{"compound": "ScIrSi", "space_group": "Pnma, #62", "method": "r2SCAN, for the best-conducting or the mean polarisation", "energy ħω_pl of the lowest plasma resonance (highest-conductivity or mean polarisation) [eV]": 19.87}